At the r2SCAN meta-GGA level, MgHf₂Nb in P4/mmm shows an interband part of Im ε(ω) at a photon energy of 0.5 eV of 54, an interband part of Im ε(ω) at a photon energy of 0.75 eV of 30, an interband part of Im ε(ω) at a photon energy of 1 eV of 29, an interband part of Im ε(ω) at a photon energy of 1.25 eV of 24, an interband part of Im ε(ω) at a photon energy of 1.5 eV of 23 and an interband part of Im ε(ω) at a photon energy of 2 eV of 17.